formula; symmetry; case; theory; remark; result
YBCO (YBa2Cu3O7); -; -4.5% biaxial strain in the (010) plane, other dimensions held; DFT (PBEsol); -; "density of states within about 0.4 eV of the Fermi level 0.293 states/eV per atom; energy relative to the unstrained cell 54.76 meV/atom; mean in-plane stress, positive in tension -16.76 GPa"
Ge1 Si3 Ti2; C222; uniaxial strain ε = -0.75% along [001]; DFT (PBEsol); doubtful: the average over energy may be far from the value at the Fermi level itself, and can even change the other way; density of states within about 0.4 eV of the Fermi level 0.349 states/eV per atom
Pd2 S1 Se3; P2_1; +2% (001) biaxial strain; WC; -; density of states within about 0.4 eV of the Fermi level 0.354 states/eV per atom
Pb3C2Ge; Cmc21; -; PW91; -; density of states within about 0.4 eV of the Fermi level 0.363 states/eV per atom